First-principles data

compound	space group	system	method	shortest I-Ti interatomic distance [Å]	shortest I-N interatomic distance [Å]	off-center displacement of I from the vacancy at the nearest ideal N site [Å]
TiN	Fm-3m	interstitial I, most stable site, I takes a site of N and pushes that atom out, I next to 6 Ti and 13 N, host N displaced off the lattice sites	r²SCAN	2.47	2.87	0.17